When the lithium strontium oxide Li4SrO (P4/nmm, no. 129) is calculated with r²SCAN, the shear elastic modulus is 14 GPa and the Young's modulus of elasticity is 36 GPa.
When In4AsP3 (Pmn21, no. 31) is calculated with r²SCAN+rVV10, the shear elastic modulus is 32 GPa and the Young's modulus of elasticity is 83 GPa.
When the zirconium tin carbide Zr4SnC3 (P63/mmc, no. 194) is calculated with r²SCAN, the shear elastic modulus is 119 GPa and the Young's modulus of elasticity is 289 GPa.
When Lu2NiAl (Fm-3m) is calculated with r²SCAN, the shear elastic modulus is 44 GPa and the Young's modulus of elasticity is 112 GPa.
When Sc5Ir3 (P63/mcm) is calculated with r²SCAN, the shear elastic modulus is 30 GPa and the Young's modulus of elasticity is 82 GPa.
We ran r²SCAN on Ca3SbN (Cmcm) and found that its shear elastic modulus is 34 GPa and its Young's modulus of elasticity is 83 GPa.
We ran r²SCAN on the strontium zirconium tantalum oxide Sr2ZrTaO6 (P21/c, no. 14) and found that its shear elastic modulus is 77 GPa and its Young's modulus of elasticity is 202 GPa.
We ran GGA-PBEsol on the La-Er-Pt compound LaErPt4 (F-43m, no. 216) and found that its shear elastic modulus is 78 GPa and its Young's modulus of elasticity is 203 GPa.
When the gallium aluminum selenide GaAlSe3 (R3m, no. 160) is calculated with r²SCAN+rVV10, the shear elastic modulus is 25 GPa and the Young's modulus of elasticity is 62 GPa.
When the mercury bismuth arsenide HgBiAs (P3m1, no. 156) is calculated with r²SCAN+rVV10, the shear elastic modulus is 14 GPa and the Young's modulus of elasticity is 36 GPa.
When Zr2Ge2SbTe (P4/nmm, no. 129) is calculated with r²SCAN, the shear elastic modulus is 48 GPa and the Young's modulus of elasticity is 111 GPa.
When Hf8BaC4O8 (P-3m1, no. 164) is calculated with r²SCAN, the shear elastic modulus is 59 GPa and the Young's modulus of elasticity is 148 GPa.